r2SCAN meta-GGA run on Ca2RuGaN (space group No. 123) finished: average volume per atom = 19 Å3/atom
r2SCAN+U run on TlFeW2O8 (space group P-3m1) finished: average volume per atom = 17 Å3/atom
r2SCAN meta-GGA run on Fe4Ni5Pt (space group No. 12) finished: average volume per atom = 12 Å3/atom
r2SCAN meta-GGA run on Sc2ZnGa2 (space group No. 127) finished: average volume per atom = 18 Å3/atom